Relaxed structures from a DFT study of these cases:
- an N vacancy with added H near the interface of Al2O3 on Al0.25Ga0.75N(0001)
- an N vacancy near the interface of Al2O3 on Al0.25Ga0.75N(0001)

They can include metastable forms and reference structures, such as a clean host or a free molecule. Learned potentials proposed many of the starting structures, and made any amorphous part.

A periodic cell (Al71Ga56H5N74O79, charge +2), relaxed in HSE06:
285
Lattice="11.4785 0 0 -0.4415 11.47 0 -0.3357 -0.4538 23.5157" pbc="T T T"
N 3.482 0.893 0.019
N 5.568 3.18 0.039
N 2.519 3.997 0.08
N 7.841 5.492 0.081
N 0.791 10.091 0.078
N 0.352 1.68 0.216
N 8.724 2.404 0.178
N 10.954 4.78 0.17
N 4.704 6.294 0.233
N 6.914 8.596 0.197
N 6.532 0.166 0.329
N 1.733 7.08 0.292
N 10.041 7.838 0.324
N 3.94 9.335 0.264
N 9.111 10.927 0.326
Al 5.17 1.455 0.735
Ga 2.176 2.186 0.728
Ga 7.345 3.719 0.71
Ga 10.476 2.989 0.794
Ga 4.305 4.463 0.767
Ga 1.238 5.252 0.823
Ga 9.568 6.002 0.834
Ga 6.537 6.768 0.797
Ga 2.56 10.627 0.773
Ga 10.95 11.338 0.822
Al 8.28 0.717 0.896
Al 3.482 7.581 0.869
Ga 0.353 8.348 0.864
Ga 8.666 9.096 0.902
Al 5.661 9.838 0.874
N 5.177 1.39 2.677
N 2.16 2.167 2.704
N 10.523 2.961 2.733
N 7.403 3.721 2.697
N 4.318 4.483 2.725
N 6.531 6.792 2.747
N 2.557 10.664 2.732
N 8.251 0.677 2.77
N 1.252 5.295 2.77
N 9.62 6.008 2.779
N 3.405 7.558 2.751
N 0.4 8.299 2.802
N 8.735 9.085 2.818
N 5.667 9.885 2.758
N 10.955 11.364 2.762
Al 6.513 0.177 3.34
Al 3.45 0.927 3.34
Ga 5.644 3.19 3.322
Ga 0.375 1.688 3.364
Ga 8.74 2.467 3.367
Ga 2.559 3.969 3.355
Ga 10.961 4.741 3.391
Ga 7.84 5.497 3.369
Ga 4.761 6.275 3.355
Al 1.691 7.039 3.385
Ga 10.077 7.802 3.392
Ga 6.965 8.573 3.41
Ga 3.879 9.361 3.356
Ga 0.815 10.107 3.403
Ga 9.172 10.883 3.401
N 6.55 0.169 5.24
N 3.425 0.886 5.265
N 0.334 1.709 5.323
N 8.804 2.466 5.324
N 5.667 3.207 5.279
N 2.565 3.967 5.309
N 7.835 5.532 5.321
N 4.817 6.299 5.315
N 1.686 7.023 5.285
N 10.06 7.827 5.343
N 3.866 9.372 5.311
N 10.95 4.696 5.351
N 7.016 8.551 5.363
N 0.846 10.113 5.352
N 9.198 10.828 5.354
Ga 8.314 0.669 5.928
Ga 5.21 1.42 5.88
Ga 2.113 2.186 5.936
Al 10.527 2.947 5.95
Ga 7.438 3.723 5.92
Ga 4.344 4.492 5.894
Ga 9.629 6.016 5.923
Al 6.555 6.793 5.908
Ga 3.453 7.562 5.912
Ga 0.371 8.313 5.941
Al 8.764 9.075 5.934
Ga 5.666 9.86 5.908
Al 2.574 10.611 5.913
Ga -0.066 -0.093 5.964
Ga 1.244 5.243 5.954
N 5.207 1.431 7.833
N 4.302 4.473 7.841
N 6.569 6.79 7.8
N 8.801 9.088 7.835
N 2.605 10.579 7.829
N -0.015 -0.064 7.931
N 8.331 0.693 7.89
N 2.092 2.213 7.934
N 10.538 2.89 7.868
N 7.473 3.687 7.874
N 1.282 5.21 7.939
N 9.658 6 7.869
N 3.468 7.594 7.875
N 0.389 8.298 7.901
N 5.638 9.868 7.859
Ga 3.451 0.911 8.386
Ga 5.664 3.209 8.446
Ga 4.8 6.271 8.407
Ga 7.01 8.601 8.421
Al 3.918 9.348 8.426
Ga 6.545 0.194 8.505
Al 0.36 1.674 8.549
Al 8.785 2.438 8.456
Al 2.603 3.96 8.471
Ga 10.939 4.703 8.503
Ga 7.882 5.508 8.457
Ga 1.714 7.03 8.511
Ga 10.097 7.777 8.507
Ga 0.836 10.076 8.528
Ga 9.239 10.874 8.505
O 3.333 0.811 10.326
N 8.816 2.465 10.343
N 4.815 6.248 10.34
N 3.942 9.387 10.328
N 5.654 3.26 10.364
N 2.68 3.951 10.402
N 7.874 5.537 10.415
N 7.009 8.667 10.361
N 6.539 0.201 10.452
N 0.351 1.669 10.529
N 10.91 4.679 10.485
N 1.739 6.992 10.511
N 10.12 7.746 10.465
N 0.918 10.025 10.523
N 9.3 10.865 10.467
Ga 7.448 3.729 10.894
Ga 1.253 5.164 10.912
Ga 6.557 6.847 10.934
Ga 3.549 7.572 10.936
Al 5.692 9.9 10.93
Al 2.653 10.576 10.935
Ga 8.363 0.669 11.043
Ga 2.145 2.204 11.019
Al 10.481 2.922 11.049
Al 4.422 4.523 10.963
Ga 8.807 9.092 10.994
Ga 0.017 -0.201 11.232
Ga 9.589 6.002 11.172
Ga 0.389 8.23 11.159
Ga 5.467 1.588 11.424
H 8.406 0.74 12.585
O 7.286 3.413 12.737
O 6.65 7.264 12.723
O 5.511 9.857 12.683
O 2.915 10.986 12.708
H 3.025 0.5 12.765
O 2.403 1.848 12.799
O 4.655 4.668 12.767
O 1.031 4.926 12.769
O 3.928 7.489 12.751
O 9.104 8.95 12.832
O 10.307 3.006 12.899
O 9.11 6.104 13.057
O 0.243 7.837 13.072
O -0.136 10.699 13.068
Al 8.193 7.632 13.545
Al 5.586 3.266 13.587
Al 5.389 8.259 13.652
Al 4.401 10.743 13.725
Al 8.636 2.877 13.76
Al 0.135 3.798 13.831
Al 4.019 6.04 13.751
Al 0.851 6.371 13.813
Al 10.556 9.164 14.002
Al 2.679 2.295 14.452
Al 0.916 11.122 14.515
O 8.537 1.307 14.626
O 2.434 6.144 14.606
O 6.964 8.543 14.721
O 5.382 0.556 14.772
O -0.296 5.289 14.806
O 4.351 9.365 14.803
O 4.074 3.354 14.85
Al 9.3 5.733 14.866
O 5.088 6.766 14.913
O 1.171 3.017 15.019
O 8.975 3.991 15.046
O 9.591 7.621 15.023
O 6.625 2.97 15.065
O 9.377 10.236 15.126
O 2.831 0.626 15.166
O 0.624 9.515 15.204
O 0.217 0.729 15.253
Al 9.95 0.494 15.374
Al 6.914 1.158 15.439
O 7.514 5.9 15.574
Al 7.908 9.587 15.813
Al 6.473 7.268 16.011
Al 7.412 4.195 16.163
Al 2.464 6.48 16.348
Al 4.364 0.781 16.37
O 7.155 11.055 16.372
Al 4.087 9.119 16.5
Al 0.466 1.979 16.59
Al 4.274 3.853 16.593
O 10.126 1.601 16.733
Al -0.147 5.195 16.657
O 0.745 6.698 16.709
O 2.634 8.187 16.651
Al 0.905 8.819 16.821
O 9.702 5.832 16.861
O 6.047 1.377 17.029
Al 9.521 7.609 16.963
O 7.882 8.251 16.983
O 3.702 2.288 17.199
O 5.852 4.431 17.22
O 3.15 5.132 17.227
O 5.295 7.986 17.213
O 0.203 3.638 17.336
O 3.95 10.694 17.294
O 10.674 8.863 17.38
O 8.422 3.841 17.654
Al 7.021 0.279 17.918
O 1.314 1.34 18.037
Al 9.298 2.409 18.006
O 1.492 9.731 18.357
Al 9.012 5.348 18.619
O 8.349 1.084 18.668
O 9.621 7.161 18.931
Al 5.034 7.611 18.939
Al 3.361 2.275 18.963
Al 1.481 -0.102 19.071
Al 5.862 4.577 19.062
Al 10.226 9.263 19.069
O 5.832 10.7 19.099
Al 0.3 3.382 19.214
O 10.71 4.925 19.224
O 4.606 5.932 19.243
O 8.626 10.078 19.231
Al 4.023 10.556 19.231
O -0.685 10.97 19.249
O 10.435 2.195 19.34
O 2.151 3.604 19.273
Al 2.887 5.267 19.27
O 1.624 6.577 19.31
O 3.699 8.731 19.282
O 3.339 0.511 19.418
Al 9.791 0.441 19.563
O 4.85 3.185 19.558
O 7.487 5.145 19.607
Al 1.907 8.377 19.563
Al -0.242 6.602 19.725
Al 7.061 9.63 19.748
O 6.458 8.034 19.81
O 0.075 8.42 19.997
O 1.568 -0.365 21.019
O 0.492 3.551 21.146
O 6.723 2.023 21.245
O 3.016 5.085 21.177
O 3.935 10.535 21.186
O 9.292 0.569 21.291
O 3.381 2.2 21.36
O 5.759 4.701 21.442
O 10.722 6.213 21.428
O 2.019 8.567 21.371
Al 5.24 2.866 21.478
O 8.934 3.784 21.471
O 7.2 9.698 21.511
Al 3.141 0.368 21.574
Al 7.562 5.057 21.56
O 7.976 6.852 21.619
O 4.796 7.561 21.604
O 9.98 9.195 21.612
Al 2.202 3.57 21.697
Al 0.456 9.522 21.662
Al 8.327 2.058 21.814
Al 10.579 4.423 21.82
Al 6.594 8.005 21.772
Al 4.44 5.826 21.896
Al 3.644 8.924 21.916
Al 9.59 7.45 22.018
Al 8.724 10.416 22.023
H 0 1.202 22.713
H 6.232 -0.313 22.821
H 1.388 6.653 22.789

A periodic cell (Al71Ga56H5N74O79, charge +1, net moment 1 μB), relaxed in HSE06:
285
Lattice="11.4785 0 0 -0.4415 11.47 0 -0.3357 -0.4538 23.5157" pbc="T T T"
N 3.493 0.888 0.019
N 5.577 3.182 0.049
N 2.53 4.001 0.122
N 10.95 4.797 0.12
N 7.842 5.499 0.072
N 0.803 10.091 0.069
N 0.36 1.684 0.207
N 8.726 2.401 0.156
N 4.71 6.293 0.211
N 6.921 8.594 0.188
N 6.537 0.165 0.323
N 1.735 7.083 0.288
N 10.041 7.846 0.333
N 3.946 9.33 0.256
N 9.118 10.922 0.332
Al 5.176 1.461 0.725
Ga 2.186 2.182 0.723
Ga 7.351 3.721 0.682
Ga 10.479 3.008 0.75
Ga 4.32 4.467 0.765
Ga 1.222 5.256 0.805
Ga 9.571 6.002 0.808
Ga 6.539 6.766 0.78
Ga 2.567 10.626 0.758
Ga 10.959 11.341 0.807
Al 8.287 0.721 0.878
Al 3.486 7.576 0.85
Ga 0.356 8.353 0.855
Ga 8.666 9.095 0.899
Al 5.665 9.836 0.858
N 5.177 1.396 2.676
N 2.158 2.171 2.705
N 10.522 2.971 2.708
N 7.406 3.73 2.685
N 4.315 4.495 2.728
N 6.524 6.801 2.738
N 3.4 7.563 2.74
N 5.662 9.889 2.746
N 2.555 10.671 2.726
N 8.25 0.685 2.758
N 1.243 5.304 2.763
N 9.617 6.015 2.766
N 0.397 8.309 2.8
N 8.727 9.092 2.818
N 10.954 11.372 2.755
Al 6.513 0.18 3.321
Al 3.448 0.933 3.328
Ga 0.37 1.699 3.349
Ga 8.741 2.478 3.343
Ga 5.645 3.204 3.3
Ga 2.552 3.978 3.34
Ga 7.836 5.507 3.349
Ga 4.755 6.287 3.348
Ga 3.872 9.367 3.341
Ga 10.954 4.749 3.376
Al 1.685 7.045 3.375
Ga 10.072 7.808 3.377
Ga 6.956 8.579 3.4
Ga 0.813 10.117 3.394
Ga 9.169 10.89 3.385
N 6.545 0.17 5.224
N 3.422 0.9 5.259
N 0.326 1.721 5.318
N 8.796 2.478 5.309
N 5.66 3.232 5.263
N 2.551 3.974 5.303
N 10.938 4.708 5.343
N 7.822 5.551 5.307
N 4.8 6.317 5.313
N 1.674 7.034 5.281
N 10.045 7.841 5.334
N 3.848 9.388 5.301
N 0.838 10.129 5.349
N 9.187 10.838 5.344
N 6.996 8.563 5.356
Ga 5.216 1.44 5.834
Ga 8.305 0.681 5.908
Ga 2.107 2.192 5.93
Al 10.516 2.96 5.939
Ga 7.433 3.741 5.897
Ga 4.326 4.51 5.879
Ga 1.231 5.251 5.949
Ga 9.615 6.029 5.911
Al 6.539 6.807 5.902
Ga 3.438 7.583 5.911
Ga 0.355 8.327 5.929
Al 8.743 9.086 5.922
Ga 5.643 9.867 5.901
Al 2.564 10.631 5.907
Ga -0.08 -0.081 5.956
N 5.247 1.469 7.785
N 4.274 4.495 7.83
N 6.54 6.808 7.795
N 8.761 9.099 7.824
N 2.586 10.623 7.838
N -0.043 -0.052 7.923
N 8.312 0.705 7.873
N 10.52 2.904 7.855
N 7.464 3.713 7.855
N 1.267 5.216 7.937
N 9.633 6.016 7.857
N 3.442 7.63 7.875
N 0.362 8.32 7.886
N 5.592 9.879 7.859
N 2.091 2.204 7.952
Ga 3.505 0.945 8.374
Al 8.764 2.453 8.443
Ga 5.658 3.261 8.4
Ga 4.766 6.299 8.404
Ga 6.97 8.617 8.429
Ga 6.538 0.186 8.47
Al 0.337 1.684 8.547
Al 2.586 3.958 8.49
Ga 10.914 4.719 8.497
Ga 7.857 5.532 8.455
Ga 1.688 7.05 8.496
Ga 10.065 7.795 8.494
Al 3.869 9.383 8.466
Ga 0.815 10.099 8.525
Ga 9.208 10.882 8.492
N 8.762 2.474 10.329
N 5.615 3.298 10.34
N 4.766 6.268 10.33
N 6.483 0.194 10.44
N 2.644 3.936 10.414
N 7.813 5.544 10.408
N 10.05 7.755 10.444
N 6.93 8.698 10.366
N 3.84 9.431 10.377
N 9.217 10.876 10.443
N 0.248 1.685 10.5
N 10.87 4.702 10.471
N 1.695 7.026 10.476
N 0.827 10.031 10.499
Ga 5.204 1.542 10.947
Ga 7.414 3.732 10.906
Ga 1.222 5.203 10.89
H 2.814 0.886 11.007
Al 10.42 2.95 11.049
Al 4.378 4.551 10.991
Ga 6.505 6.866 10.956
Ga 3.5 7.571 10.967
Ga 8.74 9.103 11
Al 5.6 9.909 10.992
Ga 8.306 0.692 11.052
Ga 0.311 8.222 11.143
Ga -0.076 -0.185 11.201
Ga 1.934 2.293 11.186
Ga 9.534 6.011 11.174
Al 2.479 10.411 11.215
H 8.317 0.709 12.591
O 4.661 2.011 12.749
O 7.301 3.336 12.724
O 1.141 5.009 12.713
O 6.612 7.352 12.716
O 5.343 9.915 12.728
O 4.725 4.753 12.752
O 3.889 7.494 12.765
O 9.082 8.956 12.818
O 10.365 3.001 12.868
O 2.604 10.73 12.932
O 9.006 6.107 13.006
O 0.241 7.876 13.043
O -0.224 10.73 12.996
O 1.805 2.473 13.062
Al 5.666 3.353 13.612
Al 8.17 7.645 13.559
Al 0.435 3.634 13.718
Al 5.346 8.297 13.699
Al 8.716 2.847 13.758
Al 4.003 6.053 13.789
Al 0.84 6.381 13.795
Al 4.183 10.731 13.847
Al 3.291 2.149 13.978
Al 10.577 9.185 13.963
Al 1.122 11.147 14.234
O 8.688 1.269 14.616
O -0.363 5.325 14.58
O 2.422 6.168 14.636
O 6.982 8.561 14.748
O 5.536 0.439 14.795
O 4.165 3.472 14.834
Al 9.331 5.7 14.804
O 5.118 6.782 14.903
O 4.278 9.31 14.876
O 3.091 0.664 14.971
O 9.016 3.954 15.048
O 9.615 7.597 14.982
O 0.434 0.788 15.102
O 6.709 2.906 15.055
O 0.736 9.626 15.127
O 9.477 10.196 15.116
Al 10.159 0.449 15.28
Al 7.05 1.082 15.435
O 0.821 3.356 15.431
O 7.527 5.854 15.53
Al 8.011 9.543 15.844
Al 6.52 7.24 16.01
Al 7.496 4.139 16.179
Al 4.517 0.757 16.358
Al -0.119 4.746 16.351
Al 2.368 6.352 16.41
O 7.265 11.01 16.402
Al 0.535 1.936 16.583
Al 4.345 3.844 16.583
Al 4.04 9.03 16.566
O 2.526 8.102 16.719
O 10.292 1.302 16.79
O 9.754 5.687 16.808
O 0.737 6.176 16.818
Al 0.987 9.089 16.781
Al 9.652 7.468 16.916
O 6.155 1.338 17.026
O 7.992 8.168 16.971
O 3.805 2.254 17.133
O 5.924 4.403 17.216
O 5.317 7.942 17.221
O 3.26 5.101 17.271
O 10.8 8.78 17.306
O 3.955 10.665 17.293
O -0.212 3.422 17.577
O 8.484 3.713 17.667
Al 7.159 0.287 17.931
O 1.501 1.332 18.014
Al 9.597 2.395 17.971
O 1.56 9.799 18.361
Al 9.074 5.248 18.567
O 8.478 1.106 18.655
Al 3.256 2.233 18.819
O 9.721 7.101 18.854
Al 5.064 7.583 18.946
Al 5.882 4.543 19.043
Al 10.279 9.221 18.98
Al 1.519 -0.088 19.107
O 5.896 10.706 19.086
O 2.1 3.594 19.221
Al 2.92 5.22 19.248
O 8.678 10.02 19.215
Al 4.079 10.568 19.219
O -0.638 10.93 19.189
O 4.641 5.917 19.286
O 1.673 6.56 19.343
O 3.735 8.73 19.253
Al 0.269 3.363 19.354
O 3.392 0.522 19.47
O 10.54 2.067 19.494
O 4.781 3.193 19.525
O 10.633 4.843 19.511
Al 1.937 8.363 19.528
Al 9.837 0.394 19.571
O 7.516 5.12 19.573
Al -0.194 6.574 19.703
Al 7.103 9.609 19.732
O 6.486 8.019 19.811
O 0.109 8.426 19.956
O 1.582 -0.351 21.022
O 6.707 2.005 21.228
O 0.54 3.529 21.226
O 3.038 5.043 21.175
O 3.975 10.525 21.189
O 9.279 0.525 21.295
O 2.041 8.581 21.345
O 3.4 2.202 21.427
Al 5.218 2.857 21.416
O 5.781 4.68 21.426
Al 3.179 0.373 21.55
O 8.924 3.77 21.481
Al 7.579 5.045 21.515
O 10.807 6.29 21.465
O 7.229 9.674 21.501
O 8.01 6.841 21.607
O 4.814 7.555 21.598
O 10.018 9.196 21.628
Al 0.47 9.516 21.633
Al 10.582 4.467 21.716
Al 8.324 2.04 21.774
Al 2.235 3.556 21.751
Al 6.617 7.991 21.756
Al 4.46 5.812 21.86
Al 3.662 8.918 21.904
Al 9.619 7.46 22.022
Al 8.742 10.393 22.028
H 0.018 1.208 22.703
H 6.231 -0.309 22.814
H 1.369 6.654 22.785

A periodic cell (Al71Ga56H5N74O79, charge +1, net moment 1 μB), relaxed in HSE06:
285
Lattice="11.4785 0 0 -0.4415 11.47 0 -0.3357 -0.4538 23.5157" pbc="T T T"
N 3.491 0.883 0.02
N 5.577 3.176 0.047
N 2.53 3.995 0.124
N 10.948 4.793 0.121
N 7.84 5.492 0.073
N 0.801 10.088 0.067
N 0.356 1.681 0.206
N 8.722 2.397 0.158
N 4.712 6.286 0.206
N 6.92 8.591 0.189
N 6.535 0.161 0.322
N 1.734 7.076 0.281
N 10.037 7.842 0.333
N 3.946 9.326 0.255
N 9.113 10.919 0.333
Al 5.174 1.455 0.727
Ga 2.182 2.175 0.723
Ga 7.348 3.715 0.687
Ga 10.475 3.003 0.752
Ga 4.321 4.46 0.765
Ga 1.22 5.249 0.804
Ga 9.569 5.997 0.808
Ga 6.538 6.762 0.779
Al 3.486 7.567 0.841
Ga 0.354 8.346 0.847
Ga 2.565 10.62 0.756
Ga 10.954 11.337 0.805
Al 8.283 0.717 0.882
Ga 8.664 9.092 0.9
Al 5.665 9.832 0.857
N 5.169 1.386 2.677
N 2.151 2.161 2.704
N 10.513 2.962 2.71
N 7.397 3.719 2.692
N 4.314 4.482 2.729
N 6.522 6.792 2.738
N 3.396 7.548 2.73
N 5.661 9.884 2.745
N 2.549 10.659 2.722
N 8.241 0.678 2.764
N 1.237 5.292 2.76
N 9.609 6.005 2.766
N 0.39 8.296 2.791
N 8.723 9.085 2.819
N 10.944 11.367 2.75
Al 6.503 0.174 3.33
Al 3.441 0.922 3.326
Ga 0.362 1.691 3.348
Ga 5.639 3.188 3.312
Ga 2.548 3.968 3.338
Ga 4.753 6.274 3.343
Ga 3.871 9.352 3.325
Ga 8.734 2.469 3.353
Ga 10.947 4.738 3.377
Ga 7.83 5.495 3.353
Al 1.679 7.034 3.365
Ga 10.065 7.797 3.374
Ga 6.952 8.571 3.399
Ga 0.799 10.105 3.379
Ga 9.161 10.884 3.389
N 6.526 0.167 5.238
N 3.406 0.879 5.256
N 0.316 1.712 5.317
N 8.786 2.465 5.321
N 5.649 3.204 5.279
N 2.547 3.963 5.3
N 10.928 4.693 5.343
N 7.812 5.532 5.313
N 4.799 6.298 5.306
N 1.665 7.021 5.269
N 10.031 7.826 5.33
N 3.849 9.362 5.278
N 0.812 10.111 5.326
N 9.173 10.833 5.349
N 6.991 8.553 5.355
Ga 8.288 0.671 5.922
Ga 5.186 1.42 5.867
Ga 2.097 2.183 5.924
Al 10.508 2.946 5.948
Ga 7.42 3.724 5.913
Ga 4.324 4.495 5.881
Ga 1.222 5.24 5.94
Ga 9.605 6.015 5.912
Al 6.534 6.796 5.9
Ga 3.432 7.561 5.894
Ga 0.343 8.31 5.917
Al 8.737 9.077 5.923
Ga 5.635 9.855 5.896
Al 2.546 10.59 5.863
Ga 11.39 -0.09 5.953
N 5.163 1.435 7.841
N 4.278 4.481 7.83
N 6.541 6.803 7.794
N 8.759 9.096 7.825
N 2.558 10.532 7.757
N -0.049 -0.055 7.923
N 8.281 0.698 7.895
N 2.087 2.197 7.942
N 10.514 2.888 7.87
N 7.443 3.688 7.876
N 1.257 5.205 7.922
N 9.621 6 7.859
N 3.438 7.593 7.853
N 0.345 8.294 7.871
N 5.586 9.87 7.853
Ga 3.405 0.84 8.329
Ga 5.632 3.229 8.426
Ga 4.77 6.284 8.4
Ga 6.968 8.615 8.427
Al 3.865 9.341 8.43
Ga 6.495 0.183 8.49
Al 8.758 2.44 8.463
Al 2.585 3.962 8.48
Ga 10.911 4.71 8.498
Ga 7.846 5.519 8.458
Ga 1.682 7.038 8.484
Ga 10.055 7.782 8.492
Ga 0.799 10.069 8.498
Ga 9.2 10.882 8.495
Al 0.351 1.679 8.558
H 3.416 0.437 10.029
N 4.793 6.278 10.324
N 3.87 9.371 10.336
N 8.788 2.466 10.355
N 5.613 3.295 10.372
N 2.659 4.034 10.39
N 7.817 5.549 10.412
N 10.056 7.763 10.444
N 6.945 8.722 10.365
N 6.398 0.226 10.465
N 0.361 1.693 10.522
N 10.874 4.703 10.472
N 1.693 7.045 10.463
N 0.838 10.037 10.474
N 9.223 10.901 10.45
Ga 7.434 3.739 10.92
Ga 1.218 5.232 10.885
Al 4.392 4.585 10.994
Ga 6.517 6.885 10.956
Ga 3.504 7.557 10.958
Ga 8.754 9.119 10.999
Al 5.589 9.905 10.989
Ga 8.285 0.691 11.063
Ga 5.226 1.604 11.125
Al 10.474 2.942 11.058
Ga 0.322 8.241 11.137
Al 2.536 10.42 11.09
Ga -0.043 -0.168 11.191
Ga 2.101 2.345 11.189
Ga 9.54 6.017 11.175
H 8.231 0.676 12.6
O 7.33 3.371 12.748
O 1.147 5.035 12.711
O 6.61 7.377 12.716
O 5.325 9.929 12.722
O 4.74 4.771 12.76
O 3.88 7.493 12.761
O 9.088 8.971 12.817
O 2.632 10.85 12.799
O 4.76 2.03 12.892
O 10.398 3.005 12.876
O 9.007 6.123 13.006
O 0.247 7.896 13.041
O -0.214 10.743 12.986
O 1.858 2.517 13.082
Al 8.169 7.665 13.558
Al 5.705 3.419 13.666
Al 0.469 3.65 13.719
Al 5.329 8.321 13.693
Al 8.752 2.87 13.766
Al 4 6.063 13.8
Al 0.846 6.402 13.795
Al 4.162 10.779 13.833
Al 3.32 2.19 14.023
Al 10.587 9.204 13.952
Al 1.128 11.18 14.206
O 8.706 1.288 14.609
O -0.354 5.349 14.586
O 2.42 6.181 14.65
O 6.98 8.585 14.749
O 5.571 0.414 14.828
Al 9.337 5.721 14.802
O 3.129 0.647 14.937
O 4.177 3.541 14.865
O 5.117 6.811 14.902
O 4.232 9.334 14.85
O 9.614 7.612 14.983
O 0.449 0.814 15.091
O 6.725 2.925 15.091
O 9.037 3.973 15.06
O 0.762 9.658 15.115
O 9.494 10.211 15.109
Al 10.174 0.463 15.277
Al 7.073 1.094 15.447
O 0.833 3.375 15.438
O 7.525 5.865 15.527
Al 8.027 9.557 15.841
Al 6.524 7.259 16.006
Al 7.515 4.158 16.201
Al 4.555 0.75 16.372
Al -0.121 4.756 16.354
Al 2.363 6.357 16.425
O 7.303 11.03 16.413
Al 4.036 9.038 16.545
Al 0.543 1.952 16.584
Al 4.363 3.864 16.614
O 2.524 8.11 16.721
O 10.305 1.31 16.79
O 9.75 5.701 16.813
O 0.736 6.176 16.844
Al 0.996 9.114 16.772
Al 9.657 7.481 16.917
O 6.177 1.344 17.044
O 7.998 8.182 16.97
O 3.82 2.254 17.122
O 5.94 4.425 17.241
O 5.316 7.957 17.215
O 3.266 5.114 17.29
O 10.809 8.794 17.298
O 3.966 10.664 17.297
O -0.207 3.429 17.58
O 8.5 3.72 17.679
Al 7.183 0.291 17.943
O 1.517 1.337 18.006
Al 9.614 2.401 17.978
O 1.567 9.808 18.358
Al 9.081 5.259 18.575
O 8.495 1.118 18.667
Al 3.256 2.232 18.808
O 9.73 7.117 18.857
Al 5.066 7.591 18.941
Al 10.286 9.226 18.976
Al 1.528 -0.082 19.106
Al 5.888 4.554 19.069
O 5.909 10.708 19.088
O 2.105 3.596 19.219
O 8.686 10.026 19.218
Al 4.09 10.571 19.221
O -0.629 10.936 19.184
Al 2.926 5.224 19.254
O 4.645 5.928 19.301
O 3.741 8.736 19.261
Al 0.277 3.375 19.357
O 1.68 6.567 19.352
O 3.4 0.525 19.468
O 10.561 2.07 19.498
O 4.778 3.198 19.521
O 10.639 4.853 19.513
Al 1.944 8.371 19.526
Al 9.851 0.4 19.579
O 7.528 5.128 19.583
Al -0.185 6.583 19.705
Al 7.112 9.606 19.73
O 6.49 8.018 19.808
O 0.117 8.435 19.955
O 1.586 -0.348 21.021
O 6.709 2.005 21.224
O 0.546 3.539 21.228
O 3.042 5.041 21.177
O 3.981 10.529 21.192
O 9.286 0.527 21.3
O 2.045 8.586 21.345
O 3.404 2.201 21.43
Al 5.218 2.852 21.416
O 5.786 4.677 21.415
O 8.929 3.767 21.483
Al 7.585 5.043 21.52
O 10.811 6.295 21.466
O 7.232 9.672 21.5
Al 3.182 0.373 21.551
O 8.011 6.841 21.611
O 4.819 7.556 21.601
O 10.019 9.197 21.628
Al 0.473 9.517 21.631
Al 10.585 4.47 21.719
Al 8.325 2.039 21.777
Al 2.239 3.555 21.755
Al 6.619 7.99 21.757
Al 4.465 5.811 21.854
Al 3.666 8.92 21.902
Al 9.619 7.461 22.022
Al 8.742 10.393 22.029
H 0.013 1.206 22.702
H 6.23 -0.311 22.814
H 1.366 6.643 22.778
